Calculated properties

formula & symmetry & case & functional & remark & result & experiment \\
\hline
Ta2AlC MAX phase & P63/mmc & Cr substituting for Al, 1 in 8 & DFT (PBEsol) & - & density of states within about 0.4 eV of the Fermi level 0.382 states/eV per atom; spin polarisation near the Fermi level 2.05 %; largest spin moment on one atom 2.539 μB & - \\
hexagonal Sc$_5$Si$_3$ & #193 & Zr$_{Sc}$ (15-fold site), 1 in 20 & DFT (PBEsol) & - & lattice constant a 7.834 Å; lattice constant c 5.731 Å; mean distance from the doped site to its 15 nearest neighbours 3.202 Å; change in volume per atom -0.277 % & - \\
orthorhombic BRu$_3$ & #63 & (110) surface, 13.3 Å film & optB88-vdW & - & density of states within about 0.2 eV of the Fermi level 0.958 states/eV per atom & - \\
tetragonal CoIrLaSi$_2$ & #119 & V$_{Co}$ (q = 0), 25-atom cell, from the pure elements & hybrid DFT (HSE06) & doubtful: it includes the strain energy of another functional's geometry & formation energy 1.62 eV & - \\
tetragonal Cu$_5$Ta & #123 & (110) surface, 3.8 Å film & hybrid DFT (HSE06) & doubtful: it includes the strain energy of another functional's geometry & surface energy 1.71 J/m2 & - \\
cubic CrRuTa$_2$ & #225 & Ru$_{Ta}$ (q = 0), 32-atom cell & DFT (PBEsol) & - & density of states within about 0.4 eV of the Fermi level 0.610 states/eV per atom & - \\
hexagonal Al$_3$Ca$_3$Ge$_2$Zn & #189 & Al$_{Ge}$ (q = 0), 27-atom cell & OFR2 & - & density of states within about 0.4 eV of the Fermi level 0.300 states/eV per atom & - \\
rhombohedral N$_2$ScY & #160 & - & DFT (r2SCAN) & - & lattice constant a 3.326 Å; lattice constant c 65.15 Å & - \\
orthorhombic CsHg$_2$InSe$_4$ & #23 & (001) surface, 13.8 Å film & hybrid DFT (HSE06) & - & computed smallest direct gap 2.642 eV & - \\
CsHIF7 & P-1 & Tl substituting for Cs, 1 in 4 & hybrid DFT (HSE06) & - & substitution energy 2.45 eV & - \\
tetragonal Ir$_8$W & #139 & (001) surface, 3.8 Å film & vdW-DF3-opt1 & - & work function 5.76 eV & - \\
rhombohedral CuPd$_3$Se$_6$ & #146 & Cl$_{Se}$ (site 1 of 2), 1 in 24 & DFT (r2SCAN) & - & density of states within about 0.4 eV of the Fermi level 0.436 states/eV per atom & - \\
orthorhombic CsIn$_3$ & #22 & Ga$_{In}$ (6-fold site), 1 in 18 & hybrid DFT (HSE06) & - & computed gap between filled and empty levels 0.189 eV & - \\
Hf2Zr2NbN5 & I4mm & - & DFT (r2SCAN) & - & lattice constant a 3.196 Å; lattice constant c 22.75 Å; density 10.04 g/cm³; mean distance to the nearest neighbour 2.231 Å; shortest distance between two atoms 2.159 Å & - \\
wurtzite CdO & #186 & (11$\bar{2}$0) surface, 3.6 Å film & DFT (PBEsol) & - & surface energy 0.75 J/m2 & CdO (Fm-3m): mean surface energy 0.5 J/m² (rough surface enthalpy from heat of dissolution of powder, heat of solution calorimetry) \\
tetragonal Pd$_{12}$ScSn$_3$ & #123 & V$_{Sn}$ (q = 0) (site 1 of 2), 32-atom cell, from the pure elements & DFT (PBEsol) & - & formation energy 3.88 eV & - \\
cubic perovskite BaFeO$_3$ & - & B$_{O}$, 1 in 24 & WC & doubtful: the result may owe much to the strain of another method's geometry & net spin moment of the cell 33.53 μB; largest spin moment on one atom 3.765 μB & - \\
monoclinic MgNa$_2$Se$_4$Zr & #10 & V$_{Se}$ (q = 0) (next to 1 Mg, 3 Na and 2 Zr), 32-atom cell, from the pure elements & MACE-MPA-0+D3(BJ) (machine-learned potential) & - & formation energy 3.19 eV & - \\
monoclinic Cr$_2$Mn$_3$NbRu$_6$ & #12 & - & DFT-LDA & - & density of states within about 0.4 eV of the Fermi level 1.115 states/eV per atom; spin polarisation near the Fermi level 38.45 %; largest spin moment on one atom 2.911 μB & - \\
YNi3Si3 & I4/mmm & neutral Si vacancy (4-fold site), 28-atom cell, from the pure elements & MACE-MPA-0 (machine-learned potential) & - & formation energy 2.13 eV & - \\
monoclinic ordered Hf$_{0.2}$Ti$_{0.8}$C & #12 & (100) surface, 8.9 Å film & DFT (r2SCAN) & - & work function 3.97 eV & - \\
rhombohedral BiCa$_2$Pd$_3$ & #166 & Sr$_{Ca}$, 6.25% Sr & DFT (PBEsol) & - & density of states within about 0.4 eV of the Fermi level 0.460 states/eV per atom & - \\
TaWReS6 & - & Cl substituting for S (next to 1 Re and 2 W) in a sheet, 1 in 30 & TM & doubtful: it includes the strain energy of another functional's geometry & substitution energy 1.32 eV & - \\
tetragonal CuTe$_4$Zr$_2$ & #141 & Zn$_{Cu}$, 1 in 4 & HSEsol & - & density of states within about 0.4 eV of the Fermi level 0.370 states/eV per atom & - \\